C4H5NO4Se in P-1; r2SCAN+D3(BJ) (remark: doubtful); harmonic average of the effective mass of holes over crystal directions: 4.771 m0
C6Cl6 in P21/c; TASK (remark: doubtful); harmonic average of the effective mass of holes over crystal directions: 3.931 m0
C6H8O4 in P1; PBEsol+D3(BJ); harmonic average of the effective mass of holes over crystal directions: 4.754 m0
MgCd4STe4 in Cm; vdW-DF (remark: doubtful); harmonic average of the effective mass of holes over crystal directions: 0.208 m0
C8H6N2O2Se4 in P-1, +1.6% biaxial strain in the (100) plane; r2SCAN+D3(BJ); harmonic average of the effective mass of holes over crystal directions: 0.529 m0; energy difference ΔE with respect to the unstrained lattice: 0.248 meV atom⁻¹; average in-plane stress (tensile positive): 0.142 GPa
InCuCl4 in C2/m; rev-vdW-DF2 (remark: doubtful); harmonic average of the effective mass of holes over crystal directions: 3.192 m0
AlBN2 in P-4m2, +1.5% biaxial strain in the (110) plane; GLLB-SC; harmonic average of the effective mass of holes over crystal directions: 0.743 m0
Pb4Mg2I11Br in Pm; rVV10; harmonic average of the effective mass of holes over crystal directions: 0.696 m0; GH: 7.42 GPa; Hill Young's modulus EH: 19.49 GPa; Poisson's ratio νH in the Hill approximation: 0.313
MgNa2H4 in I4/mmm; DFT-LDA (remark: doubtful); harmonic average of the effective mass of holes over crystal directions: 0.933 m0
SnSrF6 in R-3m; GGA-PBEsol (remark: doubtful); harmonic average of the effective mass of holes over crystal directions: 2.723 m0
C9H5N in P-1, at 1 GPa; AK13 (remark: doubtful); harmonic average of the effective mass of holes over crystal directions: 5.342 m0
TiZrSnBaO6 in P4mm; r2SCAN meta-GGA; harmonic average of the effective mass of holes over crystal directions: 0.737 m0
BiNa2Cs in R-3m; r2SCAN meta-GGA; harmonic average of the effective mass of holes over crystal directions: 0.179 m0; GH: 8.28 GPa; Hill Young's modulus EH: 19.59 GPa; elastic tensor component C11: 38.58 GPa; elastic tensor component C12: 8.48 GPa
BeZnSi2As4 in I-42m; PBEsol+D3; harmonic average of the effective mass of holes over crystal directions: 0.189 m0
BiSr2SbO6 in C2/m; WC (remark: doubtful); harmonic average of the effective mass of holes over crystal directions: 1.119 m0
SnPb2SrTe3S in Pm, on the lattice of CaPb2SnTe3S; GGA-PBEsol; harmonic average of the effective mass of holes over crystal directions: 0.096 m0
BiBa2I in R-3m; r2SCAN meta-GGA; harmonic average of the effective mass of holes over crystal directions: 0.620 m0; GH: 12.08 GPa; Hill Young's modulus EH: 30.34 GPa; elastic tensor component C11: 40.18 GPa; elastic tensor component C12: 12.71 GPa
AlGa2B2P5 in R3m; r2SCAN meta-GGA; harmonic average of the effective mass of holes over crystal directions: 0.364 m0
Sr3Sc4O9 in R3; HSE06 hybrid DFT (remark: doubtful); harmonic average of the effective mass of holes over crystal directions: 3.664 m0
calcium tungstate in I4_1/a, +1% biaxial strain in the (100) plane; GGA-PBEsol (remark: doubtful); harmonic average of the effective mass of holes over crystal directions: 2.034 m0
LiCu3ZrTe4 in P-43m; r2SCAN meta-GGA; harmonic average of the effective mass of holes over crystal directions: 0.474 m0; median optical transition energy E_med: 4.172 eV
KHCl2 in I4/mcm; r2SCAN+rVV10 (remark: doubtful); harmonic average of the effective mass of holes over crystal directions: 1.338 m0
Bi4HgZnRb4Cs4 in C2/m, at 0.5 GPa; HSE06 hybrid DFT (remark: doubtful); harmonic average of the effective mass of holes over crystal directions: 1.128 m0
face-centered cubic argon, -0.8% biaxial strain in the (111) plane; GLLB-SC (remark: doubtful); harmonic average of the effective mass of holes over crystal directions: 4.122 m0
Ca2SnO4 in Pbam; GGA-PBEsol (remark: doubtful); harmonic average of the effective mass of holes over crystal directions: 1.927 m0
Al7As4Sb3 in R3, +2.4% uniaxial strain along [0001]; DFT-LDA; harmonic average of the effective mass of holes over crystal directions: 0.199 m0
InGa5Al2P2As6 in Fmm2, -1.5% biaxial strain in the (001) plane; GGA-PBEsol; harmonic average of the effective mass of holes over crystal directions: 0.139 m0; energy difference ΔE with respect to the unstrained lattice: 3.817 meV atom⁻¹; average in-plane stress (tensile positive): -1.758 GPa
thallium lead iodide in Cmcm; AM05; harmonic average of the effective mass of holes over crystal directions: 0.632 m0
Al5InP2As4 in P3m1, -1.5% biaxial strain in the (0001) plane; GGA-PBEsol; harmonic average of the effective mass of holes over crystal directions: 0.264 m0; median optical transition energy E_med: 4.308 eV; energy difference ΔE with respect to the unstrained lattice: 5.244 meV atom⁻¹; average in-plane stress (tensile positive): -2.475 GPa
MnMg2Cl6 in C2/m, spins ferromagnetic; r2SCAN meta-GGA (remark: doubtful); harmonic average of the effective mass of holes over crystal directions: 1.536 m0
C16H4Br4N4 in P-1; rVV10 (remark: doubtful); harmonic average of the effective mass of holes over crystal directions: 0.969 m0
ZnCd2SSe2 in Cmc2_1, -2.4% uniaxial strain along [100]; GGA-PBEsol; harmonic average of the effective mass of holes over crystal directions: 0.223 m0; energy difference ΔE with respect to the unstrained lattice: 2.749 meV atom⁻¹; uniaxial normal stress (compression negative): -1.381 GPa